Computed values

In3Ga3S8 in Imm2, neutral S vacancy (site 4 of 4), 28-atom cell / optPBE-vdW (remark: doubtful: the average over energy may be far from the value at the Fermi level itself, and can even change the other way) / density of states within about 0.4 eV of the Fermi energy 0.206 states/eV per atom
cubic ZnIn$_{2}$ in Fm-3m, #225, point defect Cd$_{In}$, on 1 of 16 sublattice sites / HSE06 hybrid DFT / substitutional energy 0.01 eV
orthorhombic PtAg$_{2}$Hg$_{2}$Cu$_{3}$ in Pmmm, #47 / DFT (PBEsol) / average volume per atom 15.3 A^3/atom
tetragonal Ti$_{6}$NiAg$_{3}$Al$_{2}$ in I4mm, #107 / r2SCAN meta-GGA / average volume per atom 16.0 A^3/atom
tetragonal Lu$_{5}$ScAl$_{2}$N in I4mm, #107 / DFT (PBEsol) / polycrystalline longitudinal sound velocity 4.106 km/s / v$_{t}$ (polycrystal) 2.465 km/s / Θ$_{D}$ (elastic) 293.9 K
tetragonal BaPd$_{2}$P$_{4}$ in I4/mmm, #139 / DFT (PBEsol) / density of states within about 0.4 eV of the Fermi energy 0.272 states/eV per atom
orthorhombic Ag$_{2}$S (0 0 1) in P2$_{1}$2$_{1}$2$_{1}$, #19, 3.5 Å slab / HSE06 hybrid DFT / calculated electronic band gap 1.24 eV; vs measured: bulk Ag2S (P21/c): band gap 1.1 eV
Sc2InGaN4 in Pmmm, As substituting for N (next to 2 Ga and 4 Sc), 1 in 16 / rev-vdW-DF2 (remark: doubtful: it includes the strain energy of another functional's geometry) / substitutional energy 4.28 eV